Calculated properties

orthorhombic Mg2Pd2Ag9Au3 [#38]
functional: DFT (r2SCAN)
energy of formation: -0.18 eV per atom